Simulation summary

1. the gas-phase reaction BiH2(NHtBu) → BiH2 + NHtBu: a collision-limit estimate on ωB97M(2)//PBE0-D3(BJ) (remark: not checked against measurements) upper bound on log10(k∞/s⁻¹) at 200 °C -2.9, upper bound on log10(k∞/s⁻¹) at 300 °C 0.9, upper bound on log10(k∞/s⁻¹) at 400 °C 3.5
2. amorphous multicomponent oxide with In, Ga and Zn cations in a mole ratio of 4:1:1, Ga atom (neighbours O at 1.90, 1.96, 1.98, 2.05, 2.09 and 2.11 Å; nearest metal In at 3.01 Å), quenched, defect-free, sample ID 3: HSE06 ΔSCF on r²SCAN geometries (remark: not checked against measurements; a learned potential made the glass) ΔBE(Ga 2p) relative to the Ga mean in the defect-free film -0.10 eV
3. cleavage of hydrogen from surface-bound CHCHCH, with CHCHC and H both staying adsorbed, on tetragonal WSi2(112) terminated by silicon: rev-vdW-DF2 (remark: not checked against measurements) ΔE_r (each adsorbed species calculated separately) -0.54 eV
4. adsorbed H atom on CH-precovered Ru(0001), CH precoverage 9.8 × 10¹⁴ cm⁻², lateral cell area: 1.02 nm²: RPBE//rev-vdW-DF2 (remark: the same calculation in rev-vdW-DF2 missed its lab check on clean surfaces) formation energy with H2(g) as the reference state -0.36 eV, ΔΔE_ads vs. clean surface (positive = weaker binding) 0.11 eV
5. beta-Ga2O3, Cr_{Ga} center, charge 0, spin 3/2, on the Ga site with 6 O at a mean 2.00 Å, about Cs symmetry, nucleus: Ga with 4 O at 1.83 to 1.87 Å, 3.41 Å from the atom with the most spin, mean of 2 alike: DD-PBE0 on HSE06 geometries ⁶⁹Ga quadrupolar coupling constant C_Q 15.3 MHz, spin density integrated over the atom's Voronoi cell 0.001 electrons
6. clean W(110) surface, reaction MoF6 → MoF5* + F* at a full inhibitor layer of bis(dimethylamino)dimethylsilane (bound by SiMe2(NMe2)2 → SiC4H12N* + C2H6N*; 1.3 per nm²), slab cell with a surface area of 1.48 nm²: r²SCAN+rVV10 (remark: not checked against measurements; other bonds change too; the inhibitors move aside, over an unknown barrier) adsorbed-product state energy with respect to the isolated reactants -4.50 eV
7. 3C-SiC (F-43m), interstitial As, charge +5, no free-carrier scattering, 1e20 defects/cm³: HSE06 (partly with r²SCAN force constants) + T-matrix and Boltzmann transport (remark: the same calculation in r2SCAN missed its lab check on dopants that give free carriers; the defect's scattering is probably a little low) mean phonon-defect scattering rate at 2 THz (force-constant perturbation only) 0.11 ns⁻¹, mean phonon-defect scattering rate at 3 THz (force-constant perturbation only) 0.78 ns⁻¹, mean phonon-defect scattering rate at 4 THz (force-constant perturbation only) 3.4 ns⁻¹, mean phonon-defect scattering rate at 6 THz (force-constant perturbation only) 25 ns⁻¹, mean phonon-defect scattering rate at 8 THz (force-constant perturbation only) 160 ns⁻¹, mean phonon-defect scattering rate at 12 THz (force-constant perturbation only) 270 ns⁻¹
8. gaseous trimethylaluminium dimer (Al2Me6), C atom (bonded to 3 H and 2 Al; one of 2 alike), free molecule: HSE06 ΔSCF on r²SCAN+rVV10 geometries (remark: its lab check passed, but lacked some of these elements) vacuum-referenced C 1s core-level binding energy calibrated against one experimental peak 290.19 eV, shift in C 1s core ionisation energy relative to carbon attached to 4 H in CH4 gas -0.65 eV
9. gaseous NiCl(OH), name: chloro(hydroxo)nickel: PBE0-D3(BJ)//ωB97X-D3(BJ) (remark: not checked against measurements) ionization energy without geometry relaxation 10.63 eV, adiabatic ionization energy 10.60 eV, vertical electron affinity 1.94 eV, adiabatic electron affinity (AEA) 2.14 eV, vertical detachment energy (VDE) of the anion 2.35 eV
10. β-Si3N4, Mg_{Si} center, net charge -1, electron spin 1/2, roughly Cs local symmetry: HSE06 integrated spin density summed over all Mg sites 0.00 electrons, integrated spin density summed over all N sites 0.99 electrons, integrated spin density summed over all Si sites 0.01 electrons
11. LiNbO3-type LiTaO3, C_{Li} center: r²SCAN with HSE06 band edges (remark: the host's gap is unsure) trap level E_t − E_v (+3/+1) 4.06 eV, trap depth E_c − E_t (+3/+1) 1.38 eV
12. zircon (ZrSiO4), Mg_{Zr} center, each chemical potential set to the energy per atom of the pure element: r²SCAN with HSE06 band edges (remark: not checked against measurements) formation energy for E_F in the middle of the band gap 4.78 eV, thermodynamically stable charge state at E_F = E_VBM + E_g/2 -2 e